Task: estimate the rev-vdW-DF2 result for Ni(CH2CHCH)Cp adsorbed on Al/Ni-terminated NiAl(110).
Answer: shortest Ni_ads–Ni_surf distance 2.39 Å, shortest Ni–Al bond length between adsorbate and surface 2.63 Å, shortest C–Ni bond length between adsorbate and surface 1.99 Å, shortest C–Al bond length between adsorbate and surface 2.24 Å, largest Ni-C bond length inside the adsorbate 2.16 Å and max. C-C bond length (adsorbate) 1.46 Å